| crystal | symmetry | case | functional | density of states within about 0.4 eV of the Fermi energy [states/eV per atom] |
|---|---|---|---|---|
| AsP3 | R3m | - | optB86b-vdW | 0.185 |
| Ti2Sn | P63/mmc | titanium-site lutetium (11-fold site), 1 in 24 | r2SCAN | 0.815 |